Simulation summary

(101) surface of α-cristobalite SiO₂ with 4.9 Q³ silanols/nm², gain peak (mostly the Si-O stretch of O bonded to Hf and Si) in the infrared difference spectrum (after less before, reacting groups only, field normal to the surface, 20 cm-1 line width) of the step O-H* + HfCp(NMe2)3 → O-Hf(NMe2)3* + CpH, 1.6 nm² cell; r²SCAN+rVV10 (remark: such values missed their lab check in r2SCAN+rVV10; the product may have lower forms); ω_harm: 1074 cm-1
zinc-blende GaAs, defect pair of magnesium on the gallium site and boron on the gallium site, charge -1, Cs symmetry, local vibrational mode: the 5th highest of 6; r²SCAN; harmonic isotopic frequency shift on replacing ²⁴Mg with ²⁶Mg at the defect's Mg site: -9.6 cm-1
zinc-blende ZnSe [F4̄3m], defect pair of hydrogen at an interstitial site and a selenium vacancy, charge -1, C2v symmetry; PBEsol at r²SCAN's lattice (remark: the cell may be too small); average H–Zn bond length (2 bonds of the defect H, 64-site supercell, single k-point): 1.735 angstrom
Ga-P bond oxidation in an aqueous medium with H₂O₂ as the oxidizing agent (GaP represented by a Ga(OH)₂(H₂O)-PH₂ cluster), 1 further explicit water, etchant at 1 mol/L, multistep oxidation; ωB97M-V/SMD//B3LYP-D4 (remark: this method missed its lab check; probably too high, as this functional overestimates saddles with a long O-O bond; includes the metal's uptake of water; the metal may hold too few waters); G_rel(TS3) referenced to separated reactants, P-O bond making, Ga-P and O-O bond breaking plus H transfer, 25 °C: 101.3 kJ mol⁻¹